Calculated properties

K₂MoO₂S₂ (potassium dithiomolybdate) (C2/c, monoclinic), electron transport by HSE06 + SOC → Seebeck coefficient at 900 K and a carrier concentration of 1e+18 cm⁻³ -709 μV K⁻¹, Seebeck coefficient at 900 K and a carrier concentration of 1e+19 cm⁻³ -511 μV K⁻¹, Seebeck coefficient at 900 K and a carrier concentration of 1e+20 cm⁻³ -312 μV K⁻¹, Seebeck coefficient at 900 K and a carrier concentration of 1e+21 cm⁻³ -115 μV K⁻¹
SrBaGeO₄ (P2₁2₁2₁, orthorhombic), valence-band holes by HSE06 + SOC (remark: The holes are so heavy that they may hop rather than move in bands, which the calculation assumes) → Seebeck coefficient at 900 K and a carrier concentration of 1e+18 cm⁻³ 862 μV K⁻¹, Seebeck coefficient at 900 K and a carrier concentration of 1e+19 cm⁻³ 663 μV K⁻¹, Seebeck coefficient at 900 K and a carrier concentration of 1e+20 cm⁻³ 465 μV K⁻¹, Seebeck coefficient at 900 K and a carrier concentration of 1e+21 cm⁻³ 269 μV K⁻¹
MgGeF₆ (magnesium hexafluorogermanate) (R-3, rhombohedral), electron transport by HSE06 + SOC → Seebeck coefficient at 900 K and a carrier concentration of 1e+18 cm⁻³ -577 μV K⁻¹, Seebeck coefficient at 900 K and a carrier concentration of 1e+19 cm⁻³ -380 μV K⁻¹, Seebeck coefficient at 900 K and a carrier concentration of 1e+20 cm⁻³ -192 μV K⁻¹
Ba3Zn5In2O11 (F-43m), electrons by HSE06 + SOC → Seebeck coefficient at 900 K and a carrier concentration of 1e+18 cm⁻³ -479 μV K⁻¹, Seebeck coefficient at 900 K and a carrier concentration of 1e+19 cm⁻³ -285 μV K⁻¹, Seebeck coefficient at 900 K and a carrier concentration of 1e+20 cm⁻³ -115 μV K⁻¹
ZrGeO4 (I41/amd), electrons by r²SCAN + SOC → Seebeck coefficient at 900 K and a carrier concentration of 1e+18 cm⁻³ -693 μV K⁻¹, Seebeck coefficient at 900 K and a carrier concentration of 1e+19 cm⁻³ -496 μV K⁻¹, Seebeck coefficient at 900 K and a carrier concentration of 1e+20 cm⁻³ -311 μV K⁻¹, Seebeck coefficient at 900 K and a carrier concentration of 1e+21 cm⁻³ -180 μV K⁻¹
In₂Ca (P6₃/mmc, hexagonal), valence-band holes by r²SCAN + SOC (remark: The undoped crystal's own electrons and holes change the coefficient by 10 μV/K or more up to 10²⁰ per cm³ at 300 K, up to 10²¹ at 600 K and up to 10²¹ at 900 K, and the second set's often at heavier doping and lower temperature too. Those values, of which some even have their sign reversed, hang on the overlap, and on giving electrons and holes the same relaxation time. r2SCAN can close a real gap. HSE06 gives these bands no gap) → Seebeck coefficient at 900 K and a carrier concentration of 1e+18 cm⁻³ -38 μV K⁻¹, Seebeck coefficient at 900 K and a carrier concentration of 1e+19 cm⁻³ -37 μV K⁻¹, Seebeck coefficient at 900 K and a carrier concentration of 1e+20 cm⁻³ -33 μV K⁻¹, Seebeck coefficient at 900 K and a carrier concentration of 1e+21 cm⁻³ 23 μV K⁻¹
Sn₂PtFeTa₂ (I-42d, tetragonal), electron transport by HSE06 + SOC → Seebeck coefficient at 900 K and a carrier concentration of 1e+18 cm⁻³ -665 μV K⁻¹, Seebeck coefficient at 900 K and a carrier concentration of 1e+19 cm⁻³ -475 μV K⁻¹, Seebeck coefficient at 900 K and a carrier concentration of 1e+20 cm⁻³ -284 μV K⁻¹, Seebeck coefficient at 900 K and a carrier concentration of 1e+21 cm⁻³ -136 μV K⁻¹
HgAg₂GeSe₂S₂ (Fmm2, orthorhombic), valence-band holes by r²SCAN + SOC (remark: The undoped crystal's own electrons and holes change the coefficient by 10 μV/K or more up to 10¹⁸ per cm³ at 300 K, up to 10¹⁹ at 600 K and up to 10²⁰ at 900 K, and the second set's often at heavier doping and lower temperature too. Those values, of which some even have their sign reversed, hang on the gap, and on giving electrons and holes the same relaxation time. r2SCAN usually makes a gap too narrow. HSE06 gives these bands a gap of 0.82 eV) → Seebeck coefficient at 900 K and a carrier concentration of 1e+18 cm⁻³ -88 μV K⁻¹, Seebeck coefficient at 900 K and a carrier concentration of 1e+19 cm⁻³ -13 μV K⁻¹, Seebeck coefficient at 900 K and a carrier concentration of 1e+20 cm⁻³ 303 μV K⁻¹, Seebeck coefficient at 900 K and a carrier concentration of 1e+21 cm⁻³ 166 μV K⁻¹
AlInSeS₂ (Cmc2₁, orthorhombic), valence-band holes by HSE06 + SOC → Seebeck coefficient at 900 K and a carrier concentration of 1e+18 cm⁻³ 763 μV K⁻¹, Seebeck coefficient at 900 K and a carrier concentration of 1e+19 cm⁻³ 564 μV K⁻¹, Seebeck coefficient at 900 K and a carrier concentration of 1e+20 cm⁻³ 367 μV K⁻¹, Seebeck coefficient at 900 K and a carrier concentration of 1e+21 cm⁻³ 180 μV K⁻¹
SrO₂ (strontium peroxide) (I4/mmm, tetragonal), valence-band holes by HSE06 + SOC → Seebeck coefficient at 900 K and a carrier concentration of 1e+18 cm⁻³ 867 μV K⁻¹, Seebeck coefficient at 900 K and a carrier concentration of 1e+19 cm⁻³ 669 μV K⁻¹, Seebeck coefficient at 900 K and a carrier concentration of 1e+20 cm⁻³ 471 μV K⁻¹, Seebeck coefficient at 900 K and a carrier concentration of 1e+21 cm⁻³ 278 μV K⁻¹
Cu2SiO3 (Imm2), electrons by HSE06 + SOC → Seebeck coefficient at 900 K and a carrier concentration of 1e+18 cm⁻³ -567 μV K⁻¹, Seebeck coefficient at 900 K and a carrier concentration of 1e+19 cm⁻³ -370 μV K⁻¹, Seebeck coefficient at 900 K and a carrier concentration of 1e+20 cm⁻³ -184 μV K⁻¹
Pb2CdO2Cl2 (C2/m), electrons by r²SCAN + SOC → Seebeck coefficient at 900 K and a carrier concentration of 1e+18 cm⁻³ -627 μV K⁻¹, Seebeck coefficient at 900 K and a carrier concentration of 1e+19 cm⁻³ -429 μV K⁻¹, Seebeck coefficient at 900 K and a carrier concentration of 1e+20 cm⁻³ -235 μV K⁻¹, Seebeck coefficient at 900 K and a carrier concentration of 1e+21 cm⁻³ -75 μV K⁻¹